Calculated properties

ωB97M-V//r²SCAN+rVV10 run on amorphous SiO2 film surface with an areal OH density of 4.1/nm², reaction RuCpEt(CO)2 → Ru(C5H5)Et(CO)* + CO (RuCpEt(CO)2 = dicarbonyl(cyclopentadienyl)(ethyl)ruthenium) at a full inhibitor layer of acetic acid (bound by AcOH + OH* → C2H3O2* + H2O; 3.4 per nm²), less one molecule per cell,, in-plane cell area 1.45 nm² (remark: not checked against measurements; one patch of a glass that a learned potential made; the slab has a lower form) finished: ΔEr for forming the adsorbed products from the non-interacting reactants = 0.88 eV
optB88-vdW//r²SCAN+rVV10 run on Mo(110) with a (2×1) array of threefold-coordinated O adatoms at a coverage of 0.5 ML, reaction MoO2Cl2 → MoOCl2* + O* at a full inhibitor layer of butanethiol (bound by BuSH → C4H9S* + ½ H2; 5.0 per nm²), less one molecule per cell,, in-plane cell area 1.82 nm² (remark: not checked against measurements; from a constrained structure, not a true saddle; the inhibitors move aside, over an unknown barrier; the reference layer relaxed to a lower form; the top may be a constrained point on the way into the layer) finished: apparent barrier (transition state vs. separated reactants) = 0.04 eV, transition-state energy difference between the inhibited and uninhibited surfaces (inhibited − uninhibited, each at its best site) = 1.92 eV
optB88-vdW//r²SCAN+rVV10 run on bare TiN(100) surface, reaction MoO2(acac)2 → C10H13MoO6* + H* (by C-H scission, with the H going to the surface's N; MoO2(acac)2 = bis(acetylacetonato)dioxomolybdenum), in-plane cell area 1.78 nm² (remark: r2SCAN+rVV10 missed its lab check on barriers; crowded by its periodic images) finished: apparent barrier (transition state vs. separated reactants) = -3.87 eV
transition-state theory on optB88-vdW//r²SCAN+rVV10 run on clean W(110), (diisopropylamino)silane adsorbed on a full inhibitor layer of aniline (bound by aniline → C6H6N* + ½ H2; 2.7 per nm²), less one molecule per cell,, 1.48 nm² surface unit cell, gas-phase pressure of 10 Pa (remark: not checked against measurements; with estimated vibrations) finished: log10(equilibrium coverage) of the molecularly adsorbed species at 250 °C, as a fraction of sites and with reactions neglected = 0.0
transition-state theory on optB88-vdW//r²SCAN+rVV10 run on amorphous HfO2 with 6.7 OH per nm², reaction O-H* + HfCl4 → O-HfCl3* + HCl at a full inhibitor layer of butanoic acid (bound by nPrCOOH + OH* → C4H7O2* + H2O; 5.0 per nm²), 1.19 nm² cell, gas at 10 Pa (remark: not checked against measurements; a lower path may exist; from a constrained structure, not a true saddle; one patch of a glass that a learned potential made; with estimated vibrations) finished: log10 k_fwd (k_fwd in s⁻¹, adsorbed reactant) at 250 °C = -20.4
transition-state theory on HSE06-D3(BJ)//r²SCAN+rVV10 run on amorphous WO3 with 4.1 OH per nm² (a model of tungsten's native oxide), reaction O-H* + HfCl4 → O-HfCl3* + HCl at a full inhibitor layer of butylphosphonic acid (bound by BuPO3H2 + OH* → PC4H10O3* + H2O; 1.4 per nm²), less one molecule per cell,, 1.46 nm² cell, gas at 10 Pa (remark: not checked against measurements; one patch of a glass that a learned potential made; with estimated vibrations) finished: log10 k_fwd (k_fwd in s⁻¹, adsorbed reactant) at 250 °C = 6.5
transition-state theory on r²SCAN+rVV10 run on Cu2O(100) with 5.6 bridging OH per nm² (a model of copper's native oxide), carrying the product of O-H* + CoCp2 → O-Co(C5H5)* + CpH, reaction Co(C5H5)* + H2 → CoH* + CpH, 1.43 nm² surface unit cell, gas-phase pressure of 10 Pa (remark: not checked against measurements; a bond of the adsorbed molecule is much longer than in the gas; a spin crossing wasn't calculated; the precursor's own reaction is doubtful) finished: Arrhenius activation energy referenced to the adsorbed state at 250 °C = 0.57 eV, log10 A (s⁻¹), reaction from the adsorbed state, 250 °C = 12.7, log10 k_fwd (k_fwd in s⁻¹, adsorbed reactant) at 250 °C = 7.2
optB88-vdW//r²SCAN+rVV10 run on (0001)-oriented 4H-SiC whose topmost Si atoms each carry one OH, reaction O-H* + HfCp(NMe2)3 → O-Hf(C5H5)(NMe2)2* + HNMe2 (HfCp(NMe2)3 = (cyclopentadienyl)tris(dimethylamido)hafnium), in-plane cell area 0.98 nm² (remark: not checked against measurements; on the hexagonally stacked one of this polytype's two terraces) finished: energy of the separated products relative to the separated reactants = -0.98 eV, E(separated products) − E(separated reactants), with the surface annealed = -1.06 eV
rev-vdW-DF2//r²SCAN+rVV10 run on wurtzite-phase ZnO(0001) hydroxylated to a coverage of 5.6 bridge-bonded OH per nm², reaction O-H* + Ru(EtCp)2 → O-Ru(EtCp)* + EtCpH (Ru(EtCp)2 = bis(ethylcyclopentadienyl)ruthenium) at a full inhibitor layer of butanethiol (bound by BuSH + OH* → C4H9S* + H2O; 5.5 per nm²), less one molecule per cell,, in-plane cell area 1.44 nm² (remark: not checked against measurements; from a constrained structure, not a true saddle; the polar slab has an unscreened field) finished: apparent barrier (transition state vs. separated reactants) = 4.38 eV, ΔE‡ (from the adsorbed state) = 4.89 eV, transition-state energy difference between the inhibited and uninhibited surfaces (inhibited − uninhibited, each at its best site) = 3.36 eV
transition-state theory on optB88-vdW//r²SCAN+rVV10 run on clean Cu(111), reaction [C4H9S]* + RuCpEt(CO)2 → Et* + [C4H9S]Ru(C5H5)(CO)2 (RuCpEt(CO)2 = dicarbonyl(cyclopentadienyl)(ethyl)ruthenium) at a full inhibitor layer of butanethiol (bound by BuSH → C4H9S* + ½ H2; 6.1 per nm²), less one molecule per cell,, 1.48 nm² surface unit cell, gas-phase pressure of 10 Pa (remark: not checked against measurements; from a constrained structure, not a true saddle; with estimated vibrations) finished: log10 k_fwd (k_fwd in s⁻¹, adsorbed reactant) at 250 °C = -30.5
transition-state theory on rev-vdW-DF2//r²SCAN+rVV10 run on clean TiSi2(001) with the C54 structure, reaction Hf(NMe2)4 → C8H23HfN4* + H* (by C-H scission; Hf(NMe2)4 = tetrakis(dimethylamido)hafnium) at a full inhibitor layer of butanal (bound by butanal → C4H7O* + H*; 3.8 per nm²), 1.57 nm² surface unit cell, gas-phase pressure of 10 Pa (remark: not checked against measurements; an unconfirmed saddle; the inhibitors move aside, over an unknown barrier; the slab has a lower form; with estimated vibrations) finished: Arrhenius activation energy referenced to the adsorbed state at 250 °C = 0.87 eV, log10 k_fwd (k_fwd in s⁻¹, adsorbed reactant) at 250 °C = -0.4, log10 of the reactive sticking probability at 250 °C = -12.6
optB88-vdW//r²SCAN+rVV10 run on non-crystalline RuO2 skin on Ru(0001) carrying 3.8 OH groups per nm² (native oxide of ruthenium, modelled), reaction HfCpCl3 → Hf(C5H5)Cl2* + Cl* (HfCpCl3 = trichloro(cyclopentadienyl)hafnium), in-plane cell area 1.57 nm² (remark: not checked against measurements; its electronic state is in doubt; one patch of a glass that a learned potential made) finished: ΔE, separated reactants → adsorbed products, annealed surface = -2.14 eV
RPBE//r²SCAN+rVV10 run on clean Ru(10-10), reaction MoOCl4 → MoCl4* + O*, in-plane cell area 0.92 nm² (remark: r2SCAN+rVV10 missed its lab check on barriers; a higher saddle may lie on the way; its electronic state is in doubt; r2SCAN+rVV10's magnetism here may be an artefact) finished: apparent barrier (transition state vs. separated reactants) = -2.99 eV
r²SCAN+rVV10 run on amorphous Si3N4 with 4.3 NH2 and 4.3 NH per nm², carrying the product of N-H* + Ru(dmpd)2 → N-Ru(dmpd)* + Hdmpd, reaction Ru(dmpd)* + H2 → RuH(dmpd)* + H* (with that H on an atom that held the fragment), in-plane cell area 1.16 nm² (remark: one patch of a glass that a learned potential made; the precursor's own reaction is doubtful; the slab has a lower form) finished: atoms-in-molecules (AIM) charge of the reacting N atom at the transition state = -1.64 e, atoms-in-molecules (AIM) charge of the reacting Ru atom at the transition state = 0.84 e
r²SCAN+rVV10 run on bare TaN(100), cubic phase, distorted, inhibitor layer of 3-hexyne (bound by hexyne → C6H9* + ½ H2), A = 1.54 nm², θ = 0.6 molecules nm⁻² (remark: its electronic state is in doubt) finished: workfunction = 3.34 eV
optB88-vdW//r²SCAN+rVV10 run on Si0.5Ge0.5(100)-(2×1), with one H on each dimer atom, reaction Si-H* + RuCp2 → Si-Ru(C5H5)* + CpH (with further changes of bonds; RuCp2 = bis(cyclopentadienyl)ruthenium), 1.22 nm² cell (remark: not checked against measurements; one random arrangement of the alloy; other bonds change too) finished: energy of the separated products relative to the separated reactants = 0.19 eV
transition-state theory on HSE06-D3(BJ)//r²SCAN+rVV10 run on amorphous MoO3 with 4.1 OH per nm² (a model of molybdenum's native oxide), carrying the product of O-H* + MoCl5 → O-MoCl4* + HCl (with that O pulled off the surface), reaction MoOCl4* + H2 → MoHOCl3* + HCl, 1.46 nm² surface unit cell, gas-phase pressure of 10 Pa (remark: not checked against measurements; an approximate top, which may be no true saddle; one patch of a glass that a learned potential made; the precursor's own reaction is doubtful; with estimated vibrations) finished: lg(r_net / s⁻¹) per site, competing pathways excluded, T = 150 °C = -13.2, lg(r_net / s⁻¹) per site, competing pathways excluded, T = 250 °C = -9.9, lg(r_net / s⁻¹) per site, competing pathways excluded, T = 350 °C = -7.7, lg(r_net / s⁻¹) per site, competing pathways excluded, T = 450 °C = -6.0
rev-vdW-DF2//r²SCAN+rVV10 run on amorphous Ta2O5 with 4.7 OH per nm², carrying the product of O-H* + MoOF4 → O-MoOF3* + HF, reaction MoOF3* + H2 → MoHF3(OH)*, 1.27 nm² cell (remark: not checked against measurements; one patch of a glass that a learned potential made; the precursor's own reaction is doubtful; the slab has a lower form) finished: ΔE‡ (from the adsorbed state) = 2.26 eV, apparent barrier (transition state vs. separated reactants) = 2.20 eV, ΔEr for forming the adsorbed products from the non-interacting reactants = 1.14 eV
optB88-vdW//r²SCAN+rVV10 run on O-Ru(C6H6)(chd·H)*-modified a-Al2O3 (7.2 OH per square nanometre), the chemisorbed product of O-H* + Ru(C6H6)(chd) → O-Ru(C6H6)(chd·H)*, reaction Ru(C6H6)(chd·H)* + H2 → Ru(chd·H)(H2)* + C6H6 (with the co-reactant's H-H bond parted), in-plane cell area 1.11 nm² (remark: not checked against measurements; a higher saddle may lie on the way; a lower path may exist; one patch of a glass that a learned potential made; the slab has a lower form) finished: ΔE‡ (from the adsorbed state) = 0.95 eV, apparent barrier (transition state vs. separated reactants) = 0.80 eV